DFT results

* Si, Ta_Si defect, charge 0, spin 1/2, about D2d symmetry, nucleus: Si with 3 Si at 2.35 Å and 1 Ta at 2.51 Å, 2.51 Å from the atom with the most spin, mean of 4 alike: DD-PBE0 on HSE06 geometries Voronoi atomic spin population ρ 0.028 electrons
* 4H-SiC, C_i–C_i center, 4H polytype, charge +1, spin 1/2, about Cs symmetry, nucleus: Si with 5 C at 1.78 to 2.06 Å and 2 Si at 2.64 Å, 1.78 Å from the atom with the most spin: r2SCAN on HSE06 geometries Voronoi atomic spin population ρ 0.060 electrons
* monoclinic HfO2, C_O–C_O center, charge -1, spin 1/2, on the O site with 4 Hf at a mean 2.20 Å and the O site with 3 Hf at a mean 2.08 Å, about C1 symmetry, nucleus: Hf with 6 O at 2.02 to 2.51 Å and 1 C at 2.23 Å, 2.23 Å from the atom with the most spin: r2SCAN on HSE06 geometries Voronoi atomic spin population ρ 0.071 electrons
* beta-Si3N4, C_Si–C_Si center, charge +1, spin 1/2, about Cs symmetry, nucleus: Si with 4 N at 1.72 to 1.76 Å, 3.11 Å from the atom with the most spin, mean of 2 alike: DD-PBE0 on HSE06 geometries Voronoi atomic spin population ρ 0.000 electrons